{"compound": "SrZnOS", "space_group": "P63mc", "method": "r²SCAN", "calculated density [g/cm³]": 4.35, "energy above the convex hull of competing phases [meV per atom]": -3, "cohesive energy Ec [eV atom⁻¹]": 4.32}
{"compound": "HfNbP", "space_group": "Pnma", "method": "r²SCAN", "heat of formation [eV atom⁻¹]": -1.1}
{"compound": "PbSnS2", "space_group": "P21/m", "system": "temperature: 600, bands: hse06, carriers: electrons, doping: 19", "method": "strained cells' stresses (r2SCAN+rVV10)", "longitudinal (P-wave) modulus fed into AMSET [GPa]": 61}
{"compound": "Ca7Pb6La2Ge6Si3O34", "space_group": "P-6", "system": "temperature: 300", "method": "Boltzmann equation in PBEsol", "mean κL at 300 K (BTE, PBEsol) [W/m·K]": 0.94, "phonon thermal conductivity κph in the direction where it is lowest, from the Boltzmann equation with the PBEsol functional at 300 K [W/m·K]": 0.88, "ratio of highest to lowest directional lattice thermal conductivity at 300 K from the Boltzmann transport equation with PBEsol": 1.19, "PBEsol-BTE average phonon linewidth normalized by frequency at 300 K [%]": 4.59, "interband tunnelling share of κ_lat at 300 K (Boltzmann equation, PBEsol functional) [%]": 46.20}
{"compound": "MnPtO4", "space_group": "P2/c", "system": "gap: own, wavelength: 589, thickness: 500", "method": "r2SCAN+U with independent particles and r2SCAN+U's gap, where absorption reaches 1 per μm", "remark": "0.42 eV above the gap", "photon energy at which the absorption coefficient reaches 1 μm⁻¹ [eV]": 1.00}
{"compound": "Si8H3Br3", "space_group": "P63", "method": "r²SCAN", "magnetic moment per atom [μ_B/atom]": 0.0}
{"compound": "Pd2AuZn", "space_group": "P4/mmm", "method": "r²SCAN", "volume per atom [Å^3/atom]": 15}
{"compound": "Hf3C2N", "space_group": "I4/mmm", "method": "r²SCAN", "calculated density [g/cm³]": 13.02, "energy above the convex hull of competing phases [meV per atom]": 16, "cohesive energy Ec [eV atom⁻¹]": 7.93, "D(EF) [per eV per atom]": 0.18}
{"compound": "WO2", "space_group": "P212121", "system": "temperature: 300, grain: 50", "method": "Boltzmann equation in PET-MAD, on a structure that the potential relaxed and DFT didn't", "κC/(κP + κC) at 300 K (phonon BTE, ML potential) [%]": 2.21, "4ph share of the total scattering rate of heat-carrying phonons at 300 K (phonon BTE with an ML potential) [%]": 1.4, "MFP below which phonons contribute 50% of κ_lat at 300 K (ML potential, BTE) [nm]": 132.5, "lattice thermal conductivity along the a axis at 300 K from the Boltzmann transport equation with a machine learning interatomic potential [W/m·K]": 19.18, "κph,b (300 K, MLIP + BTE) [W/m·K]": 18.63, "lattice thermal conductivity along the c axis at 300 K (BTE, MLIP) [W/m·K]": 16.30}
{"compound": "RbKNaAlH2F4", "space_group": "P42/mmc", "method": "r²SCAN", "calculated density [g/cm³]": 3.07, "energy above the convex hull of competing phases [meV per atom]": 17, "cohesive energy Ec [eV atom⁻¹]": 3.85}
{"compound": "InAl11O17", "space_group": "P63/mmc", "method": "r²SCAN", "calculated density [g/cm³]": 3.66, "energy above the convex hull of competing phases [meV per atom]": 38, "cohesive energy Ec [eV atom⁻¹]": 6.26}
{"compound": "ScCoAl2", "space_group": "Cmcm", "method": "r²SCAN", "calculated density [g/cm³]": 4.17, "energy above the convex hull of competing phases [meV per atom]": 29, "cohesive energy Ec [eV atom⁻¹]": 4.49, "D(EF) [per eV per atom]": 0.68}
{"compound": "TlNbI3Br2Cl", "space_group": "Cc", "method": "G0W0 with spin-orbit coupling", "computed Eg [eV]": 1.5}
{"compound": "Ag2HgSiTe4", "space_group": "Pc", "method": "r²SCAN", "calculated density [g/cm³]": 6.27, "energy above the convex hull of competing phases [meV per atom]": -8, "cohesive energy Ec [eV atom⁻¹]": 2.64}
{"compound": "Ge9Te", "space_group": "Cmc21", "method": "rev-vdW-DF2", "calculated density [g/cm³]": 5.16, "energy above the convex hull of competing phases [meV per atom]": 51}
{"compound": "TlScSe2", "space_group": "P63/mmc", "system": "temperature: 300, bands: hse06, carriers: electrons, doping: 19", "method": "r2SCAN's bands fitted to HSE06's (with spin-orbit coupling)", "band gap used in the calculation (HSE06 with spin-orbit coupling) [eV]": 0.86}